- the fcc Rh(111) / C40 VSi2(0001) junction, listed from the bottom up, matched at 3:1 surface cells, strained by up to 1.4%, close-packed rows parallel: PBEsol (remark: the same calculation in r2SCAN missed its lab check; an idealized interface) work of adhesion (between the lower Rh and the upper VSi2) 5.30 J/m²
- manganese–cobalt neutral-atom pair in isolation, lowest electronic state found, classical scattering, repulsive part of the potential, vs. center-of-mass energy: scalar-relativistic PBE0 (remark: not checked against measurements) momentum-transfer cross section (at 100 eV) 2.94 Å², momentum-transfer cross section (at 300 eV) 1.85 Å², momentum-transfer cross section (at 1000 eV) 1.02 Å², momentum-transfer cross section (at 3000 eV) 0.540 Å²
- S vacancy near the interface of an amorphous HfO2 layer on a MoS2 monolayer, 1.5 Å into the monolayer MoS2 from interface 1, total charge 0, reaction: the S vacancy + H2 → 2 H on its cations: HSE06+D3(BJ) (remark: one path at one site in one model; not checked against measurements) reaction energy (final less initial state) -0.68 eV
- gas-phase ion-pair formation e⁻ + IrCp(C2H4) → Ir(C2H4)⁺ + Cp⁻ + e⁻: CCSD(T)//ωB97X-D3(BJ) (remark: not checked against measurements) thermochemical threshold energy at 0 K 9.79 eV
- the aqueous cleavage of the Ge-Ge bond of GeH(GeH3)(OH)-GeH3 (a cluster model of germanium) by OH⁻, 3 further explicit waters, etchant at 1 mol/L, associative path: LC-ωPBE-D3(BJ)/SMD//B3LYP-D4 (remark: this method missed its lab check) Gibbs energy of the product complex relative to the separated reactants (25 °C) 18.6 kJ/mol
- reaction Ti(N(CH3)2)2(Cp)* → Ti(N(CH3)2)(Cp)* + N(CH3)2* on Si-terminated C49-TiSi2(021) (axes a < c < b): optB88-vdW//rev-vdW-DF2 (remark: this method puts whole depositions too far uphill) reaction energy (each species adsorbed separately) -0.83 eV
- SiCl4 adsorbed on GaAs(100)-(2×2), ending in As-S pairs, non-dissociative adsorption, θ = 0.78 nm⁻²: rev-vdW-DF2//r2SCAN+rVV10 (remark: not checked against measurements) adsorption energy (negative if bound) -0.46 eV
- methylated amorphous SiO2 (a model of SiOCH), with 2.8 Si-CH3 and 1.4 OH per nm², SiH4 adsorbed, 1.45 nm² cell: r2SCAN+rVV10 (remark: one patch of a glass that a learned potential made; the slab may have a lower form) change in the cell's dipole moment on adsorption (positive if its positive end points outward) -0.05 e Å, zero-point correction to the adsorption energy 0.04 eV, harmonic entropy of adsorption (250 °C, 1 bar) -104 J/(mol K)
- Si3N4, recoiling N atom, β-Si3N4 structure, off the threefold axes, bonded to 3 Si, 182-atom cell at 0 K, kicked about 3° off [-1010], 55° from pointing at a bonded neighbour, on a line that passes 0.5 Å from the N atom 4.1 Å ahead: r2SCAN molecular dynamics (remark: not checked against measurements; from the kinematics of one head-on collision with a free atom) minimum Xe ion energy to give the threshold recoil (for any lasting damage) 47.1 eV, minimum electron energy to give the threshold recoil (for any lasting damage) 95.7 keV
- amorphous phase of In-Ga-Zn-O with 2:1:1 cation stoichiometry, O atom (bonded to 2 In and 2 Zn; 3.20 Å from the defect) at an O vacancy holding one H (charge +1; as H on metal; the missing O was bonded to 2 In and 2 Zn; nearest metals Zn at 2.0 Å, In at 2.2 Å, In at 2.2 Å, Zn at 2.5 Å and Zn at 3.5 Å): HSE06 on r2SCAN geometries (remark: such values missed their lab check; a learned potential made the glass) quadrupole coupling C_Q of ¹⁷O -4.18 MHz
- a-InGaZnO4, one H2 molecule, at the minimum-energy site of one simulation cell, centre 2.5 Å from the closest atom of the guest-free glass, closest contact H···O = 2.20 Å: r2SCAN on r2SCAN+rVV10 geometries (remark: not checked against measurements; a learned potential made the glass; for the intact gas, which may also react with the glass) solution energy (from the free gas, negative if bound) 0.03 eV
- gas-phase reaction ZrCl3(OEt) → ZrCl3(OH) + C2H4: transition-state theory on PBE0-D3(BJ) (remark: not checked against measurements) log10 of the high-pressure rate constant in s⁻¹ (200 °C) -14.6, log10 of the high-pressure rate constant in s⁻¹ (300 °C) -9.6, log10 of the high-pressure rate constant in s⁻¹ (400 °C) -6.1
- gas-phase dissociation Ru(allyl)2(CO)2⁻ (rearranged) → Ru(allyl)(CO)2 + allyl⁻: ωB97M-V//ωB97X-D3(BJ) (remark: not checked against measurements) dissociation energy at 0 K 2.12 eV
- gaseous TaHF, name: fluorohydridotantalum: ωB97M-V without VV10//ωB97X-D3(BJ) (remark: not checked against measurements; a ground state's spin is unsure) mean static electronic polarizability 8.54 Å³
- isolated slab with 5 metal-atom layers built from bulk P21/c HfO2 in the (111) orientation, 1 NH3 adsorbed on each surface per 49 Å² cell: one-shot HSE06 on r2SCAN+rVV10 orbitals and geometries (remark: this method missed its lab check; sensitive to the arrangement of H; the k-mesh can miss a band edge) ionisation energy (from the bulk band edge, mean of both faces) 6.87 eV
- dissociative electron capture by gaseous CrF2 to give CrF + F⁻: CCSD(T)//ωB97X-D3(BJ) (remark: not checked against measurements) thermochemical threshold energy at 0 K 1.94 eV